{"formula": "rhombohedral Li₄CaZnSn₂", "sg": "R-3m", "case": "lattice parameters set to Li₄CaCdSn₂ values", "xc": "PBE", "DOS within ~0.2 eV of EF [states/eV per atom]": 0.322}
{"formula": "Be4ReGa", "sg": "F-43m", "xc": "r2SCAN", "DOS within ~0.2 eV of EF [states/eV per atom]": 0.513}
{"formula": "monoclinic Ta₆Mo", "sg": "C2/m", "case": "[010] axis strained by +3%, remaining dimensions unchanged", "xc": "PBE", "DOS within ~0.2 eV of EF [states/eV per atom]": 1.129}
{"formula": "TaRuO4", "sg": "Cmmm", "case": "on the lattice of TaNbO4", "xc": "PBE", "DOS within ~0.2 eV of EF [states/eV per atom]": 0.587}
{"formula": "hexagonal WP", "sg": "P-6m2", "xc": "PBEsol", "DOS within ~0.2 eV of EF [states/eV per atom]": 0.377, "average electron speed at the Fermi level [10⁵ m/s]": 6.890}
{"formula": "hexagonal LiIr", "sg": "P-6m2", "case": "shear strain of +4.5% between the [0001] and [11-20] directions", "xc": "PBE", "DOS within ~0.2 eV of EF [states/eV per atom]": 0.668, "E(ε) − E(0) [meV/atom]": 2.182, "shear stress τ [GPa]": 1.132}
{"formula": "tetragonal PdNiGeSi", "sg": "P4mm", "case": "-1.6% (100) biaxial strain", "xc": "RPBE", "DOS within ~0.2 eV of EF [states/eV per atom]": 0.287}
{"formula": "HfMoCo4", "sg": "F-43m", "xc": "PBEsol", "DOS within ~0.2 eV of EF [states/eV per atom]": 1.633}
{"formula": "orthorhombic CuGeSSe", "sg": "Pmn2₁", "xc": "RPBE", "DOS within ~0.2 eV of EF [states/eV per atom]": 0.443}
{"formula": "rhombohedral Cd₂SSe", "sg": "R-3m", "case": "-0.8% (0001) biaxial strain", "xc": "PBE", "remark": "doubtful: the average over energy may be far from the value at the Fermi level itself, and can even change the other way", "DOS within ~0.2 eV of EF [states/eV per atom]": 0.114}
{"formula": "tetragonal Ca₂Pb₃Sn₃", "sg": "P-4m2", "case": "-0.75% (001) biaxial strain", "xc": "r2SCAN+rVV10", "remark": "doubtful", "DOS within ~0.2 eV of EF [states/eV per atom]": 0.400}
{"formula": "cubic AuCdSb", "sg": "F-43m", "case": "-1.2% uniaxial strain parallel to [001]", "xc": "PBE", "DOS within ~0.2 eV of EF [states/eV per atom]": 0.304, "average electron speed at the Fermi level [10⁵ m/s]": 8.862, "E(ε) − E(0) [meV/atom]": 0.360, "uniaxial tensile stress (negative in compression) [GPa]": -0.398}
{"formula": "cubic Ta₆AuPd", "sg": "Pm-3", "xc": "MS2", "DOS within ~0.2 eV of EF [states/eV per atom]": 1.192}
{"formula": "trigonal PtMoSeTe₃", "sg": "P3m1", "xc": "r2SCAN", "DOS within ~0.2 eV of EF [states/eV per atom]": 0.387}
{"formula": "CuO", "sg": "P42/mmc", "case": "+2% uniaxial strain along [110]", "xc": "PBE", "DOS within ~0.2 eV of EF [states/eV per atom]": 0.563, "average electron speed at the Fermi level [10⁵ m/s]": 2.916, "E(ε) − E(0) [meV/atom]": 0.417, "uniaxial tensile stress (negative in compression) [GPa]": 0.612}
{"formula": "hexagonal Ni₂PAs", "sg": "P-6m2", "case": "+3% (0001) biaxial strain", "xc": "PBEsol", "DOS within ~0.2 eV of EF [states/eV per atom]": 0.588, "E(ε) − E(0) [meV/atom]": 19.25, "mean in-plane stress σ∥ (positive = tensile) [GPa]": 7.674}
{"formula": "trigonal PbTa₄C₄Sn", "sg": "P3m1", "case": "lattice parameters set to GeTa₄C₄Sn values", "xc": "r2SCAN", "DOS within ~0.2 eV of EF [states/eV per atom]": 0.174}
{"formula": "trigonal Ga₃N₂As", "sg": "P3m1", "xc": "r2SCAN", "DOS within ~0.2 eV of EF [states/eV per atom]": 0.112}
{"formula": "rhombohedral ScB₄P₅", "sg": "R3m", "xc": "LDA", "DOS within ~0.2 eV of EF [states/eV per atom]": 0.340}
{"formula": "orthorhombic CuFeCoAu", "sg": "Pmm2", "case": "+1.6% biaxial strain parallel to (001), zero out-of-plane strain", "xc": "PBE", "DOS within ~0.2 eV of EF [states/eV per atom]": 0.601, "average electron speed at the Fermi level [10⁵ m/s]": 4.203, "spin polarization near the Fermi level [%]": -43.74, "maximum site-projected spin moment [Bohr magnetons]": 2.898, "mean in-plane stress σ∥ (positive = tensile) [GPa]": 4.776}
{"formula": "tetragonal Fe₄Co₃Pd", "sg": "P4/mmm", "case": "lattice parameters set to Fe₄Co₃Ni values", "xc": "PBE", "DOS within ~0.2 eV of EF [states/eV per atom]": 0.957, "spin polarization near the Fermi level [%]": -71.37, "maximum site-projected spin moment [Bohr magnetons]": 2.772}
{"formula": "orthorhombic TaPt₃", "sg": "Pmmn", "xc": "revTPSS", "DOS within ~0.2 eV of EF [states/eV per atom]": 0.552}
{"formula": "trigonal LaAl₂Pb₂", "sg": "P-3m1", "xc": "PBE", "remark": "doubtful", "DOS within ~0.2 eV of EF [states/eV per atom]": 0.506}
{"formula": "monoclinic WMoGe₂Si₂", "sg": "Cm", "xc": "LDA (VWN)", "DOS within ~0.2 eV of EF [states/eV per atom]": 0.147}